{"compound": "Hf3 N8 Nb4 Zr1", "space_group": "P-6m2", "system": "neutral Zr antisite on the Hf site, simulation box of 32 atoms", "method": "r²SCAN", "average displacement of first-nearest-neighbor atoms away from the defect site [Å]": 0.021, "maximum change in position of a host atom [Å]": 0.021}
{"compound": "As1 Nb1 P1 Ta1", "space_group": "Imm2", "method": "GGA-PBE", "bulk modulus [GPa]": 182}
{"compound": "Ti2GeSi3", "space_group": "C2", "system": "(100) surface, 4.2 Å film", "method": "GGA-PBEsol", "E_vac − EF [eV]": 4.30}
{"compound": "Na2 O1 S5 Ta2", "space_group": "I4/mmm", "method": "LDA", "remark": "doubtful: the cell and its end members may not have kept one structure", "enthalpy of mixing ΔH_mix from the Pm-3m end members NaTaO3 and NaTaS3 [meV/atom]": 22.36}